## tetragonal Ru2Al3 (I4/mmm), B diffusing interstitially
r2SCAN+rVV10 on rescaled r2SCAN geometries results
remark: not checked against measurements
activation barrier for 3D migration neglecting zero-point vibrational energy: 2.25 eV
Em for 3D diffusion (incl. r2SCAN ZPE): 2.23 eV

## trigonal Ni2Al3 (P-3m1), F diffusing interstitially
PBEsol on rescaled r2SCAN geometries results
remark: not checked against measurements; one hop wasn't confirmed by a DFT saddle, so a barrier may be higher; reaching this path from the most stable site may cost more
activation barrier for 3D migration neglecting zero-point vibrational energy: 3.31 eV
Em for 3D diffusion (incl. r2SCAN ZPE): 3.30 eV

## Pd2Si (P-62m), B migration by the interstitial mechanism
DFT-r2SCAN results
remark: not checked against measurements
activation barrier for 3D migration neglecting zero-point vibrational energy: 1.25 eV
zero-point-corrected energy barrier to three-dimensional migration: 1.25 eV

## cubic VC (Fm-3m), B diffusing interstitially
RPBE on rescaled r2SCAN geometries results
remark: not checked against measurements; run without spin, though r2SCAN would give the crystal moments
activation barrier for 3D migration neglecting zero-point vibrational energy: 2.19 eV
Em for 3D diffusion (incl. r2SCAN ZPE): 2.19 eV

## MoP (P-6m2), N migration by the interstitial mechanism
DFT-r2SCAN results
remark: not checked against measurements
activation barrier for 3D migration neglecting zero-point vibrational energy: 2.48 eV
zero-point-corrected energy barrier to three-dimensional migration: 2.43 eV

## cubic RuAl (Pm-3m), I diffusing interstitially, at the energy minimum I displaces one Al atom and sits on its lattice site
r2SCAN+rVV10 on rescaled r2SCAN geometries results
remark: not checked against measurements; the lowest interstitial has a host atom off its site, which may take a high barrier to reach; the small cell strains the interstitial, raising its energy; the small cell strains the saddle, raising its energy; reaching this path from the most stable site may cost more
activation barrier for 3D migration neglecting zero-point vibrational energy: 1.71 eV
Em for 3D diffusion (incl. r2SCAN ZPE): 1.70 eV

## Pd (Fm-3m), Ar migration by the interstitial mechanism, at rest Ar takes a site of Pd and pushes that atom out
PBEsol on rescaled r2SCAN geometries results
remark: not checked against measurements; run without spin, though r2SCAN would give the crystal moments; the small cell strains the interstitial, raising its energy; the small cell strains the saddle, raising its energy; a lower path may have been missed; reaching this path from the most stable site may cost more
activation barrier for 3D migration neglecting zero-point vibrational energy: 0.06 eV
Em for 3D diffusion (incl. r2SCAN ZPE): 0.04 eV

## cubic TiN (Fm-3m), C diffusing interstitially, at the energy minimum C displaces one N atom and sits on its lattice site
r2SCAN+rVV10 on rescaled r2SCAN geometries results
remark: not checked against measurements; a lower path may have been missed
activation barrier for 3D migration neglecting zero-point vibrational energy: 1.94 eV
Em for 3D diffusion (incl. r2SCAN ZPE): 1.91 eV

## orthorhombic TiSi2 (Cmcm), Cl diffusing interstitially, path involves Si kick-out, forming Cl_Si
r2SCAN+rVV10 on rescaled r2SCAN geometries results
remark: not checked against measurements; one hop wasn't confirmed by a DFT saddle, so a barrier may be higher; reaching this path from the most stable site may cost more
activation barrier for 3D migration neglecting zero-point vibrational energy: 1.48 eV
Em for 3D diffusion (incl. r2SCAN ZPE): 1.45 eV

## hexagonal WC (P-6m2), N diffusing interstitially, at the energy minimum N displaces one C atom and sits on its lattice site
PBEsol on rescaled r2SCAN geometries results
remark: not checked against measurements; a lower path may have been missed
activation barrier for 3D migration neglecting zero-point vibrational energy: 2.40 eV
Em for 3D diffusion (incl. r2SCAN ZPE): 2.33 eV

## cubic Pt (Fm-3m), Ar diffusing interstitially, at the energy minimum Ar displaces one Pt atom and sits on its lattice site
r2SCAN+rVV10 on rescaled r2SCAN geometries results
remark: not checked against measurements; run without spin, though r2SCAN would give the crystal moments; the small cell strains the interstitial, raising its energy; the small cell strains the saddle, raising its energy; the barrier differs much at the rougher settings that chose the path; reaching this path from the most stable site may cost more
activation barrier for 3D migration neglecting zero-point vibrational energy: 0.72 eV
Em for 3D diffusion (incl. r2SCAN ZPE): 0.71 eV

## hexagonal Co (P6_3/mmc), C diffusing interstitially, ferromagnetic phase
PBEsol on rescaled RPBE geometries results
remark: the same calculation in RPBE missed its lab check on diffusivities
activation barrier for 3D migration neglecting zero-point vibrational energy: 1.76 eV
Em for 3D diffusion (incl. RPBE ZPE): 1.73 eV

## cubic Ni (Fm-3m), B diffusing interstitially, ferromagnetic phase
r2SCAN on rescaled RPBE geometries results
remark: the same calculation in RPBE missed its lab check on diffusivities; this functional tends to overestimate metals' moments
activation barrier for 3D migration neglecting zero-point vibrational energy: 1.51 eV
Em for 3D diffusion (incl. RPBE ZPE): 1.48 eV

## WN (Pm-3m), Cl migration by the interstitial mechanism, at rest Cl takes a site of N and pushes that atom out
DFT-r2SCAN results
remark: not checked against measurements; the lowest interstitial has a host atom off its site, which may take a high barrier to reach; in the undisturbed crystal it would dissolve less, bind to vacancies much more strongly and perhaps move faster; a lower path may have been missed
activation barrier for 3D migration neglecting zero-point vibrational energy: 5.73 eV
zero-point-corrected energy barrier to three-dimensional migration: 5.71 eV

## hexagonal TaSi2 (P6_222), S diffusing interstitially, at the energy minimum S displaces one Si atom and sits on its lattice site
RPBE on rescaled r2SCAN geometries results
remark: not checked against measurements; reaching this path from the most stable site may cost more
activation barrier for 3D migration neglecting zero-point vibrational energy: 0.63 eV
Em for 3D diffusion (incl. r2SCAN ZPE): 0.61 eV

## hexagonal Ti2AlC (P6_3/mmc), Cl diffusing interstitially
r2SCAN+rVV10 on rescaled r2SCAN geometries results
remark: not checked against measurements; a lower path may have been missed
activation barrier for 3D migration neglecting zero-point vibrational energy: 5.09 eV
Em for 3D diffusion (incl. r2SCAN ZPE): 5.09 eV

## orthorhombic NiSi (Pnma), C diffusing interstitially
RPBE on rescaled r2SCAN geometries results
remark: not checked against measurements; one hop wasn't confirmed by a DFT saddle, so a barrier may be higher; reaching this path from the most stable site may cost more
activation barrier for 3D migration neglecting zero-point vibrational energy: 0.96 eV
Em for 3D diffusion (incl. r2SCAN ZPE): 0.92 eV

## PtAl2 (Fm-3m), C migration by the interstitial mechanism, at rest C takes a site of Pt and pushes that atom out
DFT-r2SCAN results
remark: not checked against measurements; the lowest interstitial has a host atom off its site, which may take a high barrier to reach; in the undisturbed crystal it would dissolve less, bind to vacancies more strongly and perhaps move faster
activation barrier for 3D migration neglecting zero-point vibrational energy: 1.53 eV
zero-point-corrected energy barrier to three-dimensional migration: 1.52 eV

## hexagonal NbB2 (P6/mmm), O diffusing interstitially
PBEsol on rescaled r2SCAN geometries results
remark: not checked against measurements; the real crystal is probably full of vacancies, unlike this ideal one
activation barrier for 3D migration neglecting zero-point vibrational energy: 1.04 eV
Em for 3D diffusion (incl. r2SCAN ZPE): 1.00 eV

## hexagonal VSi2 (P6_222), F diffusing interstitially
r2SCAN+rVV10 on rescaled r2SCAN geometries results
remark: not checked against measurements; reaching this path from the most stable site may cost more
activation barrier for 3D migration neglecting zero-point vibrational energy: 0.58 eV
Em for 3D diffusion (incl. r2SCAN ZPE): 0.56 eV

## AuAl2 (Fm-3m), P migration by the interstitial mechanism, at rest P takes a site of Au and pushes that atom out
r2SCAN+rVV10 on rescaled r2SCAN geometries results
remark: not checked against measurements; the lowest interstitial has a host atom off its site, which may take a high barrier to reach; in the undisturbed crystal it would dissolve less, bind to vacancies more strongly and perhaps move faster; reaching this path from the most stable site may cost more
activation barrier for 3D migration neglecting zero-point vibrational energy: 1.17 eV
Em for 3D diffusion (incl. r2SCAN ZPE): 1.17 eV

## hexagonal Ti (P6_3/mmc), Ar diffusing interstitially
RPBE on rescaled r2SCAN geometries results
remark: not checked against measurements
activation barrier for 3D migration neglecting zero-point vibrational energy: 0.88 eV
Em for 3D diffusion (incl. r2SCAN ZPE): 0.86 eV

## hexagonal HfB2 (P6/mmm), F diffusing interstitially
PBEsol on rescaled r2SCAN geometries results
remark: not checked against measurements
activation barrier for 3D migration neglecting zero-point vibrational energy: 1.96 eV
Em for 3D diffusion (incl. r2SCAN ZPE): 1.93 eV

## NbAl3 (I4/mmm), N migration by the interstitial mechanism
RPBE on rescaled r2SCAN geometries results
remark: not checked against measurements
activation barrier for 3D migration neglecting zero-point vibrational energy: 1.22 eV
Em for 3D diffusion (incl. r2SCAN ZPE): 1.20 eV